First-principles data

Ti4PtNi3Si4 (Pm, no. 6), ε_biax = -1.2% in the (001) plane by r2SCAN meta-GGA -> strain energy 4.434 meV/atom, average in-plane stress (tensile positive) -4.452 GPa
InGa3Se3S (P3m1), at 1.5 GPa by GLLB-SC -> reciprocal of the direction-averaged inverse hole effective mass 0.292 m_e
InAlAsSb (P3m1, no. 156) by HSE06 hybrid DFT -> calculated direct band gap 0.672 eV
rutile SnO2 (P42/mnm), +3% biaxial strain in the (001) plane by HSE06@PBE -> calculated band gap E_g 2.69 eV [experiment: unstrained SnO2 (P42/mnm): band gap 3.5 eV (approximate)]